Computed values

crystal	system	theory	remark	Franck–Condon energy E_FC in final charge state -1, from the ground-state geometry of initial charge state -2 [eV]	HR factor, q = -1, starting at the q = -2 geometry	effective phonon energy ħΩ in charge state -1, along the -1/-2 configuration coordinate [meV]	Franck–Condon energy E_FC in final charge state -2, from the ground-state geometry of initial charge state -1 [eV]	HR factor, q = -2, starting at the q = -1 geometry	effective phonon energy ħΩ in charge state -2, along the -1/-2 configuration coordinate [meV]
monoclinic hafnium(IV) oxide	Cu_{Hf} center, total magnetic moment 2 μB for q = -1 and 1 μB for q = -2, metastable configuration at q = -1	DD-r²SCAN	such values missed their lab check	1.27	40	27	1.48	44	29